Calculated properties

[optPBE-vdW] Ag₅F₈K₃ (Amm2, orthorhombic) (remark: doubtful: it includes the strain energy of another functional's geometry): mixing enthalpy with respect to P63/mmc AgF and P63/mmc KF = 22.25 meV per atom